[HISS] WTlOBr₄ (C2/m, No. 12): calculated VBM–CBM gap = 0.0 eV